Calculated properties

| formula | symmetry | functional | highest polar longitudinal frequency [cm-1] |
|---|---|---|---|
| RhSeF | No. 12 | r²SCAN and r²SCAN+rVV10 | 407 |